{"formula": "amorphous Ga-Zn oxide (Ga:Zn = 1:1)", "case": "Ga atom (with a share of the trapped electrons; neighbours O at 1.85, 1.88 and 2.09 Å; nearest metal Ga at 2.52 Å; 1.67 Å from the defect) at an O vacancy holding one H (charge -1; as H on metal; the missing O was bonded to 2 Ga and 1 Zn; nearest metals Ga at 1.2 Å, Ga at 1.7 Å, Zn at 2.7 Å, Ga at 3.5 Å and Zn at 3.6 Å)", "xc": "r²SCAN ΔSCF", "remark": "not checked against measurements; a learned potential made the glass; metals trap two of the electrons; without the cell's charged background, about 0.2 eV higher per unit of positive charge", "Ga 2p BE shift vs. mean Ga BE of the defect-free film [eV]": 0.01}
{"formula": "zinc-blende GaAs", "sg": "F-43m", "case": "Cu on Ga's site next to N on As's site, charge -2, atom: Ga with 1 N at 1.99 Å and 3 As at 2.52 Å, 2.0 Å from the defect", "xc": "HSE06 ΔSCF on r²SCAN geometries", "remark": "such values missed their lab check, which had only other elements; one k-point can split like atoms by about 0.3 eV", "Ga 2p BE shift vs. pristine crystal [eV]": -0.30}
{"formula": "pseudomorphic Al0.25Ga0.75N layer on a GaN(0001) substrate", "case": "Ga atom (bonded to 4 N at 1.95 to 1.96 Å; 3.4 Å from the defect's centre; 4.2 Å into the Al0.25Ga0.75N from the interface at the Ga face (0001) of GaN) (the higher in binding energy of 2 such) at interstitial H (charge +1; 5.3 Å into the Al0.25Ga0.75N from the interface at the Ga face (0001) of GaN) in a stack", "xc": "HSE06 ΔSCF", "remark": "atoms' shifts narrowly missed their lab check; one small model of the interface; the alloy is an ordered stand-in; includes this model's interface dipole", "Ga 2p CLS vs. the mean BE in the defect-free GaN interior [eV]": 0.43}
{"formula": "SiO2-covered GaN(1-100)", "case": "Ga atom (bonded to 3 N at 1.93 to 1.96 Å; 1.9 Å from the defect's centre; 4.4 Å into the GaN from the interface) (the higher in binding energy of 2 such) at an N vacancy (charge +1; 3.4 Å into the GaN from the interface) in a stack", "xc": "PBEsol ΔSCF on HSE06 geometries", "remark": "atoms' shifts narrowly missed their lab check; one small model of the interface", "Ga 2p CLS vs. the mean BE in the defect-free GaN interior [eV]": 0.50, "Ga 2p initial-state shift with respect to the average binding energy in the interior of the GaN without the defect [eV]": 0.89, "screening contribution to the Ga 2p core-level shift, referenced to the average inside the GaN without the defect [eV]": -0.39}
{"formula": "amorphous indium-gallium oxide (1:5 In:Ga)", "case": "Ga atom (with a share of the trapped electrons; neighbours O at 1.91, 1.92 and 1.96 Å; nearest metal Ga at 2.48 Å; 1.51 Å from the defect) at an O vacancy (charge 0; the missing O was bonded to 3 Ga; nearest metals Ga at 1.5 Å, Ga at 1.5 Å, Ga at 3.4 Å, Ga at 3.7 Å and Ga at 3.7 Å)", "xc": "HSE06 ΔSCF on r²SCAN geometries", "remark": "not checked against measurements; a learned potential made the glass; includes a lasting rearrangement of the glass", "Ga 2p BE shift vs. mean Ga BE of the defect-free film [eV]": -0.48}
{"formula": "beta-Ga2O3", "case": "Co_Ga, charge 0, on the Ga site with 6 O at 1.94 to 2.07 Å, atom: Ga with 4 O at 1.84 to 1.88 Å, 3.4 Å from the defect", "xc": "PBEsol ΔSCF on r²SCAN geometries", "remark": "such values missed their lab check, which had only other elements; the ground state's spin is unsure", "Ga 2p core-level shift relative to the same site in the perfect crystal [eV]": 0.01, "Ga 2p XPS chemical shift vs. the mean of all gallium sites in the defect-free crystal [eV]": 0.08}
{"formula": "non-crystalline In–Ga–Zn oxide with [In]:[Ga]:[Zn] = 3:2:1", "case": "Ga atom (with a share of the trapped electrons; neighbours O at 1.92, 1.94 and 1.96 Å; nearest metal In at 2.70 Å; 2.84 Å from the defect) at an O vacancy holding one H (charge -1; as H on metal; the missing O was bonded to 1 In and 2 Ga; nearest metals Ga at 1.8 Å, In at 2.4 Å, Ga at 2.8 Å, In at 3.4 Å and Ga at 3.5 Å)", "xc": "r²SCAN ΔSCF", "remark": "not checked against measurements; a learned potential made the glass; it may ionize in a larger cell; metals trap two of the electrons, and in HSE06 such forms are almost never as stable as charge +1; without the cell's charged background, about 0.2 eV higher per unit of positive charge", "Ga 2p BE shift vs. mean Ga BE of the defect-free film [eV]": -0.86}
{"formula": "amorphous In-Ga oxide (In:Ga = 2:1)", "case": "Ga atom (neighbours O at 1.86, 1.90, 1.94, 2.07 and 2.08 Å; nearest metal Ga at 3.15 Å), defect-free, quenched sample 4", "xc": "HSE06 ΔSCF on r²SCAN geometries", "remark": "not checked against measurements; a learned potential made the glass", "Ga 2p BE shift vs. mean Ga BE of the defect-free film [eV]": 0.44}
{"formula": "non-crystalline In–Ga–Zn oxide with [In]:[Ga]:[Zn] = 2:3:1", "case": "Ga atom (neighbours O at 1.80, 1.81, 1.82 and 1.91 Å; nearest metal Ga at 2.81 Å; 2.28 Å from the defect) at an O vacancy (charge +2; the missing O was bonded to 1 In and 2 Ga; nearest metals Ga at 2.3 Å, Ga at 2.4 Å, In at 2.6 Å, Zn at 2.8 Å and Ga at 3.1 Å)", "xc": "LAK ΔSCF on r²SCAN geometries", "remark": "not checked against measurements; a learned potential made the glass; includes a lasting rearrangement of the glass; without the cell's charged background, about 0.2 eV higher per unit of positive charge", "Ga 2p BE shift vs. mean Ga BE of the defect-free film [eV]": -0.01}
{"formula": "amorphous Ga-Zn oxide (Ga:Zn = 2:1)", "case": "Ga atom (neighbours O at 1.90, 1.91, 1.94, 1.94 and 1.94 Å; nearest metal Ga at 2.88 Å; 2.41 Å from the defect) at interstitial H (charge +1; as a hydroxyl; nearest metals Zn at 2.3 Å, Ga at 2.4 Å, Ga at 2.9 Å, Zn at 3.0 Å and Ga at 3.1 Å)", "xc": "HSE06 ΔSCF on r²SCAN geometries", "remark": "not checked against measurements; a learned potential made the glass; includes a lasting rearrangement of the glass; without the cell's charged background, about 0.2 eV higher per unit of positive charge", "Ga 2p BE shift vs. mean Ga BE of the defect-free film [eV]": 0.11}
{"formula": "3C-GaP", "case": "Cu_Ga, charge -2, atom: Ga with 4 P at 2.32 to 2.38 Å, 3.8 Å from the defect", "xc": "HSE06 ΔSCF on r²SCAN geometries", "remark": "such values missed their lab check, which had only other elements; one k-point can split like atoms by about 0.3 eV", "Ga 2p BE shift vs. pristine crystal [eV]": -0.71}
{"formula": "amorphous Ga-Zn oxide (Ga:Zn = 1:5)", "case": "Ga atom (with a share of the trapped electrons; neighbours O at 1.84, 1.86 and 1.95 Å; nearest metal Ga at 2.41 Å; 2.73 Å from the defect) at interstitial H (charge -1; as a hydroxyl; nearest metals Ga at 2.3 Å, Zn at 2.6 Å, Zn at 2.7 Å, Ga at 2.7 Å and Ga at 3.4 Å)", "xc": "r²SCAN ΔSCF", "remark": "not checked against measurements; a learned potential made the glass; metals trap two of the electrons, and in HSE06 such forms are almost never as stable as charge +1; without the cell's charged background, about 0.2 eV higher per unit of positive charge", "Ga 2p BE shift vs. mean Ga BE of the defect-free film [eV]": -0.65}
{"formula": "amorphous gallium-zinc oxide (1:2 Ga:Zn)", "case": "Ga atom (neighbours O at 1.84, 1.88 and 1.91 Å; H at 1.54 Å; nearest metal Zn at 2.79 Å; 1.54 Å from the defect) at an O vacancy holding one H (charge -1; as H on metal; the missing O was bonded to 3 Ga; nearest metals Ga at 1.5 Å, Ga at 1.9 Å, Ga at 2.0 Å, Zn at 2.5 Å and Zn at 3.4 Å)", "xc": "HSE06 ΔSCF on r²SCAN geometries", "remark": "not checked against measurements; a learned potential made the glass; it may ionize in a larger cell; metals trap two of the electrons, and in HSE06 such forms are almost never as stable as charge +1; without the cell's charged background, about 0.2 eV higher per unit of positive charge", "Ga 2p BE shift vs. mean Ga BE of the defect-free film [eV]": -0.55}